DFT results

InGaZnO$_{4}$ (space group P2/m), V$_{Zn}$ defect, with its cations ordered, net spin 1 μB at charge +1 and 0 μB at charge 0 | HISS (remark: one charge is never the lowest (negative U)) | generalized coordinate change ΔQ, charge states +1/0: 3.23 amu^½ Å | largest atomic displacement between the +1 and 0 charge states: 0.26 angstrom
m-HfO$_{2}$, N$_{O}$ defect, on the O site with 3 Hf neighbours at a mean 2.08 Å, net spin 0 μB at charge +3 and 1 μB at charge +2, in a metastable form at charge +3 | DD-r2SCAN (remark: one charge is never the lowest (negative U); a lower electronic state was found) | generalized coordinate change ΔQ, charge states +3/+2: 2.93 amu^½ Å | largest atomic displacement between the +3 and +2 charge states: 0.24 angstrom
H interstitial (H_i) near the interface, o-Hf$_{0.5}$Zr$_{0.5}$O$_{2}$(100) on a-SiO$_{2}$, 0.9 Å into the amorphous SiO2 from interface 1, bonded to 1 O at charge +1, bonded to 1 Si at charge -1 | HSE06 hybrid DFT (remark: one site in one model; this method missed its lab check; includes rebonding) | offset ΔQ of the potential energy minima in the configuration coordinate diagram, +1/-1: 9.7 amu^½ Å
Ge, Pt$_{Ge}$ defect, net spin 1 μB at charge -1 and 0 μB at charge -2 | r2SCAN meta-GGA (remark: the spin is unsure; one charge would lose its carrier to a band) | generalized coordinate change ΔQ, charge states -1/-2: 1.99 amu^½ Å | largest atomic displacement between the -1 and -2 charge states: 0.07 angstrom
α-quartz SiO$_{2}$, Fe$_{i}$ defect, net spin 3 μB at charge -1 and 2 μB at charge -2, in a metastable form at charge -1 | r2SCAN meta-GGA | generalized coordinate change ΔQ, charge states -1/-2: 4.48 amu^½ Å | largest atomic displacement between the -1 and -2 charge states: 0.47 angstrom
beta-Si3N4 (space group P63/m), Cr on Si's site, net spin 2 μB at charge 0 and 3 μB at charge -1 | DD-r2SCAN | generalized coordinate change ΔQ, charge states 0/-1: 1.27 amu^½ Å | largest atomic displacement between the 0 and -1 charge states: 0.13 angstrom
wurtzite GaN (space group P63mc), vacancy of Ga, net spin 2 μB at charge -1 and 1 μB at charge -2 | DD-r2SCAN | generalized coordinate change ΔQ, charge states -1/-2: 1.69 amu^½ Å | largest atomic displacement between the -1 and -2 charge states: 0.11 angstrom
AlN, C$_{N}$ defect, net spin 1 μB at charge 0 and 0 μB at charge -1 | HISS (remark: this level is far from its measurements) | generalized coordinate change ΔQ, charge states 0/-1: 1.12 amu^½ Å | largest atomic displacement between the 0 and -1 charge states: 0.11 angstrom
β-Ga2O3 (space group C2/m), interstitial C, net spin 1 μB at charge +3 and 0 μB at charge +2, in a metastable form at charge +2 | HISS (remark: one charge is never the lowest (negative U)) | generalized coordinate change ΔQ, charge states +3/+2: 5.70 amu^½ Å | largest atomic displacement between the +3 and +2 charge states: 0.66 angstrom
near-interface H interstitial in nitrided SiO$_{2}$/4H-SiC on the polar faces, 4.9 Å into the 4H-SiC from interface 1, the Si face, (0001), of 4H-SiC against nitrided SiO2, bonded to 1 C + 1 Si at charge +1, bonded to 4 Si at charge -1 | HSE06 hybrid DFT (remark: one site in one model; its depth differs with its charge; this method missed its lab check; includes rebonding) | offset ΔQ of the potential energy minima in the configuration coordinate diagram, +1/-1: 4.5 amu^½ Å
vacant O site near the junction of Si$_{2}$N$_{2}$O with the (001) surface of Si, 1.8 Å into the amorphous Si2N2O from interface 2, at a site bonded to 2 Si | HSE06 hybrid DFT (remark: one site in one model; a lower state of another sort isn't counted; this method missed its lab check) | offset ΔQ of the potential energy minima in the configuration coordinate diagram, +2/+1: 3.2 amu^½ Å
zircon-type HfSiO$_{4}$, V$_{Si}$ defect, net spin 1 μB at charge -3 and 0 μB at charge -4, in a metastable form at charge -3 | HSE06 hybrid DFT (remark: one charge is never the lowest (negative U); an unsure charge correction) | generalized coordinate change ΔQ, charge states -3/-4: 3.43 amu^½ Å | largest atomic displacement between the -3 and -4 charge states: 0.18 angstrom
4H-SiC, nearest-neighbor C$_{Si}$–H$_{i}$ pair, on the quasi-cubic site of Si, net spin 1 μB at charge 0 and 0 μB at charge -1 | r2SCAN meta-GGA | generalized coordinate change ΔQ, charge states 0/-1: 0.98 amu^½ Å | largest atomic displacement between the 0 and -1 charge states: 0.34 angstrom
sapphire (Al$_{2}$O$_{3}$), Br$_{O}$ defect, net spin 1 μB at charge +2 and 0 μB at charge +1, in a metastable form at charge +1 | HISS (remark: one charge is never the lowest (negative U)) | generalized coordinate change ΔQ, charge states +2/+1: 1.96 amu^½ Å | largest atomic displacement between the +2 and +1 charge states: 0.20 angstrom
interstitial H near the interface of amorphous SiO2 on amorphous InGaZnO4 (model 2), 0.2 Å into the amorphous InGaZnO4 from interface 1, bonded to 1 O at charge +1, bonded to 1 In + 1 Zn at charge -1 | HSE06 hybrid DFT (remark: one site in one model; one charge is only metastable; the glass itself may hold the carrier; includes a wider rearrangement of the stack; this method missed its lab check; includes rebonding) | offset ΔQ of the potential energy minima in the configuration coordinate diagram, +1/-1: 37.4 amu^½ Å
Si, nearest-neighbor Au$_{Si}$–Sb$_{Si}$ pair, net spin 2 μB at charge 0 and 1 μB at charge -1 | DD-r2SCAN (remark: the spin is unsure) | generalized coordinate change ΔQ, charge states 0/-1: 2.70 amu^½ Å | largest atomic displacement between the 0 and -1 charge states: 0.14 angstrom